hexagonal gallium nitride, Fe dopant on a Ga site complexed with a Be dopant on a Ga site, charge -1, spin 5/2, about C1 symmetry, nucleus: Ga with 4 N at 1.94 to 1.96 Å, 3.24 Å from the atom with the most spin by DD-PBE0 on HSE06 geometries (remark: the isotropic part lacks core polarization) → ⁶⁹Ga isotropic hyperfine coupling 7.43 MHz, axial hyperfine coupling constant b of ⁶⁹Ga (with A∥ = a + 2b) 0.91 MHz
zinc-blende gallium phosphide, Zn dopant on a Ga site complexed with an O dopant on a P site, charge -1, spin 1/2, about Cs symmetry, nucleus: Ga with 4 P at 2.35 to 2.37 Å, 3.92 Å from the atom with the most spin, mean of 2 alike by r2SCAN on HSE06 geometries (remark: this charge is never the stable one; the isotropic part lacks core polarization; in a test radical the isotropic part was over 25% off the all-electron value) → ⁶⁹Ga isotropic hyperfine coupling 146 MHz, axial hyperfine coupling constant b of ⁶⁹Ga (with A∥ = a + 2b) 5.86 MHz
monoclinic gallium oxide, Re dopant on a Ga site, charge +1, spin 3/2, on the Ga site with 6 O at a mean 2.00 Å, about Cs symmetry, nucleus: Ga with 6 O at 1.91 to 2.13 Å, 3.11 Å from the atom with the most spin, mean of 2 alike by HSE06 (remark: the isotropic part lacks core polarization) → ⁶⁹Ga isotropic hyperfine coupling 48.0 MHz, axial hyperfine coupling constant b of ⁶⁹Ga (with A∥ = a + 2b) 1.27 MHz
zinc-blende gallium arsenide [#216], Hf dopant on a Ga site, charge 0, spin 1/2, about D2 symmetry, nucleus: Ga with 4 As at 2.44 to 2.45 Å, 8.04 Å from the atom with the most spin, mean of 4 alike by DD-PBE0 on HSE06 geometries (remark: the isotropic part lacks core polarization) → ⁶⁹Ga isotropic hyperfine coupling 12.3 MHz, axial hyperfine coupling constant b of ⁶⁹Ga (with A∥ = a + 2b) 0.40 MHz